Computed values

Compound, Space group, System, Functional, Remark, Result
triclinic ordered In0.2Ga0.2Al0.6P, "P1, #1", "neutral vacancy on the Ga sublattice, 40-atom supercell, elemental reference states", DFT-HSE06, doubtful: it includes the strain energy of another functional's geometry, formation energy 5.82 eV
rhombohedral Nb2Mo3 (10-11) surface, "R-3m, #166", film thickness 11.2 Å, DFT-r2SCAN, -, work function Φ 3.36 eV